Computed values

We ran r²SCAN on MnAmOTe2 (C2/m) and found that its density of states at the Fermi energy including spin-orbit interaction is 0.93 per eV per atom. When BaPdPbSn2 (I4mm) is calculated with r²SCAN, the density of states at the Fermi energy including spin-orbit interaction is 0.34 per eV per atom. We ran r2SCAN+rVV10 on Ti3TaSe8 (R-3m) and found that its density of states at the Fermi energy including spin-orbit interaction is 0.40 per eV per atom. When VS4I (P-1) is calculated with r2SCAN+rVV10, the density of states at the Fermi energy including spin-orbit interaction is 0.32 per eV per atom. We ran r²SCAN on Pd2Pt5Bi (Pbam) and found that its density of states at the Fermi energy including spin-orbit interaction is 0.86 per eV per atom. We ran r²SCAN on Au2InSn3 (Ibam) and found that its density of states at the Fermi energy including spin-orbit interaction is 0.41 per eV per atom. We ran r²SCAN on Hf3FeAl3Ge2 (P-62m) and found that its density of states at the Fermi energy including spin-orbit interaction is 0.52 per eV per atom. We ran r²SCAN on NbPt5 (Cmmm) and found that its density of states at the Fermi energy including spin-orbit interaction is 0.74 per eV per atom and its cohesive energy with SOC is 5.85 eV per atom.